DFT results

Task: estimate the DFT-PBE result for Sc4InGaN6 [C2/m] (-1.5% biaxial strain in the (001) plane).
Answer: total energy per atom referenced to zero strain 5.664 meV/atom and average in-plane normal stress (+ tensile, − compressive) -5.366 GPa

Q: What does GFN1-xTB (tight binding) give for InGa5N6 [P3m1] (+3% biaxial strain in the (0001) plane, other dimensions held)?
A: The total energy per atom referenced to zero strain is 15.78 meV/atom and the average in-plane normal stress (+ tensile, − compressive) is 5.795 GPa.

Task: estimate the SevenNet-0 (machine-learned potential) result for MnFePtCo5 [Pmmm] (-3.6% uniaxial strain along [001], other dimensions held).
Answer: total energy per atom referenced to zero strain 12.88 meV/atom and σ (uniaxial, tension positive) -10.33 GPa

Q: What does MACE-MPA-0 (machine-learned potential) give for orthorhombic WCrGe2Si2 [No. 38] (+2% biaxial strain in the (100) plane)?
A: The total energy per atom referenced to zero strain is 13.59 meV/atom and the average in-plane normal stress (+ tensile, − compressive) is 7.298 GPa.

Task: estimate the GFN1-xTB (tight binding) result for orthorhombic Pb8SSe7 [No. 38] (+2% uniaxial strain along [100]).
Answer: total energy per atom referenced to zero strain 8.560 meV/atom and σ (uniaxial, tension positive) 5.099 GPa

Q: What does MACE-MPA-0 (machine-learned potential) give for orthorhombic GaAlPAs [No. 25] (+1% biaxial strain in the (001) plane, other dimensions held)?
A: The total energy per atom referenced to zero strain is 2.459 meV/atom and the average in-plane normal stress (+ tensile, − compressive) is 1.748 GPa.

Task: estimate the MACE-MPA-0 (machine-learned potential) result for orthorhombic In2Ga2SeTe3 [No. 42] (-1.5% biaxial strain in the (100) plane).
Answer: total energy per atom referenced to zero strain 1.449 meV/atom and average in-plane normal stress (+ tensile, − compressive) -0.537 GPa

Task: estimate the SevenNet-l3i5 (machine-learned potential) result for monoclinic FeCrSi2 [No. 4] (+3% uniaxial strain along [100]).
Answer: total energy per atom referenced to zero strain 5.236 meV/atom and σ (uniaxial, tension positive) 4.768 GPa

Task: estimate the PET-MAD-S 1.6 (machine-learned potential) result for orthorhombic W2MoSi6 [No. 21] (+1.6% biaxial strain in the (100) plane).
Answer: total energy per atom referenced to zero strain 8.863 meV/atom and average in-plane normal stress (+ tensile, − compressive) 6.699 GPa

Q: What does DFT-PBEsol give for Li6O2ClBr [P4/mmm] (+2% biaxial strain in the (001) plane)?
A: The total energy per atom referenced to zero strain is 2.970 meV/atom and the average in-plane normal stress (+ tensile, − compressive) is 1.966 GPa.

Q: What does MACE-MPA-0 (machine-learned potential) give for CaZnO2 [P3m1] (-4.5% biaxial strain in the (11-20) plane, other dimensions held)?
A: The total energy per atom referenced to zero strain is 39.18 meV/atom and the average in-plane normal stress (+ tensile, − compressive) is -10.05 GPa.

Task: estimate the WC result for SnSi4 [Cm] (+1% biaxial strain in the (010) plane, other dimensions held).
Answer: total energy per atom referenced to zero strain 2.692 meV/atom and average in-plane normal stress (+ tensile, − compressive) 1.842 GPa

Q: What does PBE+D3(BJ) give for trigonal Zr2Pt3S2Se8 [No. 164] (+3.6% uniaxial strain along [11-20], other dimensions held)?
A: The total energy per atom referenced to zero strain is 11.85 meV/atom and the σ (uniaxial, tension positive) is 4.867 GPa.

Task: estimate the DFT (LDA) result for Ge2Si [Pmn21] (-4.5% uniaxial strain along [001]) (remark: doubtful).
Answer: total energy per atom referenced to zero strain 13.47 meV/atom

Q: What does EAM (force field) give for orthorhombic TaMo5 [No. 65] (+2% biaxial strain in the (001) plane)?
A: The total energy per atom referenced to zero strain is 17.15 meV/atom and the average in-plane normal stress (+ tensile, − compressive) is 8.416 GPa.

Task: estimate the DFT-PBEsol result for tetragonal TaNbRu6 [No. 123] (+1.5% uniaxial strain along [100]) (remark: doubtful).
Answer: total energy per atom referenced to zero strain 2.303 meV/atom